{"compound": "tetragonal Sc2HfRh", "space_group": "P4/mmm", "method": "r²SCAN", "Sc–Rh nearest-neighbor distance [Å]": 2.78, "Sc–Hf nearest-neighbor distance [Å]": 3.20}